{"formula": "CaMoO3", "sg": "P21/c, #14", "case": "(100)-oriented surface, outermost layer O, subsurface Mo and O, from the bulk band edges", "xc": "r2SCAN+U", "CBM depth below vacuum [eV]": 3.05}
{"formula": "MgAl2SiN4", "sg": "I-42m", "case": "neutral Al vacancy, Al-rich", "xc": "r²SCAN", "defect formation enthalpy ΔHf [eV]": 9.25}
{"formula": "Ba2AgMoO6", "sg": "C2/m, #12", "case": "(110)-oriented surface, outermost layer half a layer of Ag, subsurface BaO2", "xc": "r²SCAN", "Ag surface-atom displacement along the outward normal, referenced to the slab center [Å]": -0.14}
{"formula": "Sb2Se3", "sg": "P21/m", "case": "(10-1) surface, ending in Se over SbSe2", "xc": "r2SCAN+rVV10", "surface energy per unit area [J/m²]": 0.19}
{"formula": "Sr3P6O6N8", "sg": "P-3", "case": "Si on N's site, site 6g at 0.03 0.33 0.39", "xc": "HSE", "trap level Et − Ev (0/-1) [eV]": 3.10, "trap depth Ec − Et (0/-1) [eV]": 2.91}
{"formula": "Sr3Cu2Fe2O5S2", "sg": "I4/mmm, #139", "case": "(001)-oriented surface, outermost layer half a layer of Cu, subsurface S, from the bulk band edges", "xc": "HSE", "ionization energy [eV]": 5.57}
{"formula": "KNaCuSi4O10", "sg": "P-1", "case": "(01-1) surface, ending in half a plane of O over Si, O, half a plane of O and O", "xc": "r²SCAN", "surface energy per unit area [J/m²]": 0.54}
{"formula": "SrHf0.875Zr0.125O3", "sg": "I4/mcm", "case": "random alloy", "xc": "r²SCAN", "remark": "The cell didn't keep the structure that is given, since the atoms of one kind of site moved 0.35 Å together, so its values are those of a distorted form", "alloy formation energy relative to the end members [meV/atom]": -3.5, "interaction parameter of mixing Ω_mix [eV per shared site]": -0.159, "density ρ [g cm⁻³]": 7.34, "volume expansion relative to Vegard's rule [%]": 0.0}